rock-salt SnTe(001) surface (space group No. 225), 15.7 Å thick by SCAN -> valence band maximum below the vacuum level 4.04 eV
ordered Ge0.5Si0.5O2(100) surface (space group No. 65), 12.3 Å thick by PBE+D3 -> valence band maximum below the vacuum level 7.93 eV
Ge2 Se1 Sn1 Te2(11-20) surface (space group No. 156), 8.5 Å thick by rSCAN -> valence band maximum below the vacuum level 4.99 eV
Al1 N3 Sc2(010) surface (space group No. 15), 13.9 Å thick by PBEsol -> valence band maximum below the vacuum level 3.94 eV
ordered GaP0.8Sb0.2(100) surface (space group No. 44), 8.0 Å thick by PBEsol -> valence band maximum below the vacuum level 5.20 eV
Ga1 In1 Mg1 O4(11-20) surface (space group No. 160), 6.7 Å thick by r²SCAN -> valence band maximum below the vacuum level 6.35 eV
Te1 Zn1(11-20) surface (space group No. 181), 7.8 Å thick by PBE -> valence band maximum below the vacuum level 4.35 eV [experiment: Te1 Zn1 (phase not stated): ionisation energy 5.76 eV (photothreshold)]
rock-salt ZnO (space group Fm-3m), (001) surface, 6.4 Å film by PBE+D3(BJ) -> valence band maximum below the vacuum level 5.03 eV [experiment: ZnO (P63mc): ionisation energy 8 eV (approximate)]
ordered Hf0.5Ti0.5O2(100) surface (space group No. 12), 10.3 Å thick by r2SCAN+rVV10 -> valence band maximum below the vacuum level 6.23 eV
F2 H2 K2 Mg1(001) surface (space group No. 139), 13.3 Å thick by PBEsol -> valence band maximum below the vacuum level 4.25 eV
GaAlNAs (space group P3m1), (11-20) surface, 5.4 Å film by PBEsol -> valence band maximum below the vacuum level 5.15 eV
As1 In3 Sb2(010) surface (space group No. 44), 13.5 Å thick by r²SCAN -> valence band maximum below the vacuum level 4.81 eV